orthorhombic NiGe (Pnma), +1.6% uniaxial strain along [100], other dimensions held by GGA-PBEsol => average DOS within approximately ±0.2 eV of the Fermi level 0.303 states/eV per atom, energy difference ΔE with respect to the unstrained lattice 2.089 meV/atom, tension-positive uniaxial stress 3.728 GPa
Al$_{2}$Hf$_{8}$C$_{3}$N$_{3}$ (#156) by GGA-PBEsol => average DOS within approximately ±0.4 eV of the Fermi level 0.318 states/eV per atom
VNbSe4 (Cmmm), +1% biaxial strain in the (001) plane by GGA-PBEsol => magnetization M 0.09 Bohr magnetons per atom
Co$_{5}$Pt$_{3}$Si$_{8}$ (#8) by GGA-PBEsol => calculated energy gap 0.00 eV
ordered Hf$_{0.25}$Zr$_{0.75}$N (#166), at the lattice parameters of HfTi$_{3}$N$_{4}$ by GGA-PBEsol => average DOS within approximately ±0.2 eV of the Fermi level 0.262 states/eV per atom
SnMo$_{2}$TiSe$_{8}$ (#12) by SevenNet-0 (machine-learned potential) => lowest zone-centre optic mode frequency (negative when imaginary) -71.55 cm^-1
Na5AgF6 (P2/m) by PET-MAD-S 1.6 (machine-learned potential) => polycrystalline shear modulus in the Voigt-Reuss-Hill approximation 25.82 GPa, isotropic Young's modulus in the Voigt–Reuss–Hill (VRH) scheme 66.90 GPa, Voigt-Reuss-Hill Poisson ratio ν$_{VRH}$ 0.296, polycrystalline P-wave velocity 4.919 km/s, polycrystalline transverse sound velocity 2.649 km/s, Debye characteristic temperature from elastic data 377.7 K
Li$_{2}$Na$_{2}$TeSe$_{3}$ (#156), external pressure of 1 GPa by GGA-PBEsol => volume per atom 22.5 A^3/atom